tugtupite (Na4BeAlSi4O12Cl) / r²SCAN / field gradient Vzz (Na) -0.60 ×10²¹ V/m² / field gradient's asymmetry (Na) 0.31 / quadrupole coupling size (Na) 1.52 MHz / highest NQR line (Na) 0.770 MHz / field gradient Vzz (Be) -0.033 ×10²¹ V/m² / field gradient's asymmetry (Be) 0.00
RbAu2SbSe4 in #23 / r2SCAN+rVV10 / field gradient Vzz (Rb) 1.77 ×10²¹ V/m² / field gradient's asymmetry (Rb) 0.53 / quadrupole coupling size (Rb) 5.71 MHz / highest NQR line (Rb) 2.99 MHz / field gradient Vzz (Sb) 1.51 ×10²¹ V/m² / field gradient's asymmetry (Sb) 0.57
Nb5O12F in #51 / r²SCAN / field gradient Vzz (F) 11.4 ×10²¹ V/m² / field gradient's asymmetry (F) 0.49
NaBa3NbS6 in #167 / r2SCAN+rVV10 / field gradient Vzz (S) 2.30 ×10²¹ V/m² / field gradient's asymmetry (S) 0.41 / quadrupole coupling size (S) 3.86 MHz / highest NQR line (S) 1.98 MHz
BiCuCr2O8 in I-4m2 / r2SCAN+U / field gradient Vzz (Bi) 12.2 ×10²¹ V/m² / field gradient's asymmetry (Bi) 0.00 / quadrupole coupling size (Bi) 124 MHz / highest NQR line (Bi) 20.7 MHz / field gradient Vzz (Cu) -0.33 ×10²¹ V/m² / field gradient's asymmetry (Cu) 0.00
Cs2SnBr4Cl2 in #12 / r2SCAN+rVV10 / field gradient Vzz (Br) 38.4 ×10²¹ V/m² / field gradient's asymmetry (Br) 0.10 / quadrupole coupling size (Br) 287 MHz / highest NQR line (Br) 144 MHz / field gradient Vzz (Cl) 17.7 ×10²¹ V/m² / field gradient's asymmetry (Cl) 0.10
K2ZnP4O12 in Cc / r²SCAN / field gradient Vzz (Zn) 4.77 ×10²¹ V/m² / field gradient's asymmetry (Zn) 0.47 / quadrupole coupling size (Zn) 14.1 MHz / highest NQR line (Zn) 4.07 MHz
Cu7Ag in #12 / r²SCAN / field gradient Vzz (Ag) 0.83 ×10²¹ V/m² / field gradient's asymmetry (Ag) 0.62
Y3Mn2C6 in #176 / r²SCAN / field gradient Vzz (Y) 0.76 ×10²¹ V/m² / field gradient's asymmetry (Y) 0.00
normal spinel magnesium orthotitanate / r²SCAN / field gradient Vzz (Mg) 0.28 ×10²¹ V/m² / field gradient's asymmetry (Mg) 0.00 / quadrupole coupling size (Mg) 1.36 MHz / highest NQR line (Mg) 0.409 MHz / field gradient Vzz (Ti) 0.00 ×10²¹ V/m² / field gradient Vzz (O) 2.45 ×10²¹ V/m²
Au12Ge in #204 / r²SCAN / field gradient Vzz (Ge) 0.00 ×10²¹ V/m²
ZrSnSi2O7 in #5 / r²SCAN / field gradient Vzz (Si) 1.72 ×10²¹ V/m² / field gradient's asymmetry (Si) 0.49
WAlGe in #107 / r²SCAN / field gradient Vzz (Ge) 2.21 ×10²¹ V/m² / field gradient's asymmetry (Ge) 0.00 / quadrupole coupling size (Ge) 10.5 MHz / highest NQR line (Ge) 1.75 MHz
CoFe5(PO4)6 in #146 / r2SCAN+U / field gradient Vzz (Co) -19.3 ×10²¹ V/m² / field gradient's asymmetry (Co) 0.00 / quadrupole coupling size (Co) 196 MHz / highest NQR line (Co) 42.1 MHz
MgTiPd2Bi2 in #122 / r²SCAN / field gradient Vzz (Mg) 0.103 ×10²¹ V/m² / field gradient's asymmetry (Mg) 0.00 / quadrupole coupling size (Mg) 0.498 MHz / highest NQR line (Mg) 0.149 MHz / field gradient Vzz (Ti) -0.42 ×10²¹ V/m² / field gradient's asymmetry (Ti) 0.00
CaMg3GeN4 in #88 / r²SCAN / field gradient Vzz (Ca) 2.44 ×10²¹ V/m² / field gradient's asymmetry (Ca) 0.51 / quadrupole coupling size (Ca) 2.40 MHz / highest NQR line (Ca) 0.502 MHz / field gradient Vzz (Ge) 3.68 ×10²¹ V/m² / field gradient's asymmetry (Ge) 0.71
Sc3HfZr2N6 in #12 / r²SCAN / field gradient Vzz (Hf) -1.49 ×10²¹ V/m² / field gradient's asymmetry (Hf) 0.07 / quadrupole coupling size (Hf) 122 MHz / highest NQR line (Hf) 26.1 MHz / field gradient Vzz (Zr) 0.14 ×10²¹ V/m² / field gradient's asymmetry (Zr) 0.14
ZrMnRu2 in #123 / r²SCAN / field gradient Vzz (Zr) 1.13 ×10²¹ V/m² / field gradient's asymmetry (Zr) 0.00 / quadrupole coupling size (Zr) 4.79 MHz / highest NQR line (Zr) 1.44 MHz / field gradient Vzz (Mn) -0.10 ×10²¹ V/m² / field gradient's asymmetry (Mn) 0.00
Rb3CeY3Se8 in R-3m / r2SCAN+rVV10 / field gradient Vzz (Rb) -4.91 ×10²¹ V/m² / field gradient's asymmetry (Rb) 0.46 / quadrupole coupling size (Rb) 15.9 MHz / highest NQR line (Rb) 8.20 MHz / field gradient Vzz (Ce) 5.45 ×10²¹ V/m² / field gradient's asymmetry (Ce) 0.00
FrK5F6 in C2/m / r²SCAN / field gradient Vzz (Fr) 4.84 ×10²¹ V/m² / field gradient's asymmetry (Fr) 0.51
BaPt in #194 / r²SCAN / field gradient Vzz (Ba) 11.1 ×10²¹ V/m² / field gradient's asymmetry (Ba) 0.00 / quadrupole coupling size (Ba) 63.6 MHz / highest NQR line (Ba) 31.8 MHz
CsAgTcCl6 in #163 / r2SCAN+rVV10 / field gradient Vzz (Tc) -0.121 ×10²¹ V/m² / field gradient's asymmetry (Tc) 0.05 / quadrupole coupling size (Tc) 0.378 MHz / highest NQR line (Tc) 0.063 MHz / field gradient Vzz (Cl) 14.4 ×10²¹ V/m² / field gradient's asymmetry (Cl) 0.33
Ra2SrS3 in #164 / r2SCAN+rVV10 / field gradient Vzz (Ra) -7.69 ×10²¹ V/m² / field gradient's asymmetry (Ra) 0.00 / field gradient Vzz (Sr) 2.18 ×10²¹ V/m² / field gradient's asymmetry (Sr) 0.00 / quadrupole coupling size (Sr) 16.1 MHz / highest NQR line (Sr) 2.68 MHz
YAuSnS3 in Pnma / r²SCAN / field gradient Vzz (Y) 5.55 ×10²¹ V/m² / field gradient's asymmetry (Y) 0.12 / field gradient Vzz (Sn) -9.44 ×10²¹ V/m² / field gradient's asymmetry (Sn) 0.83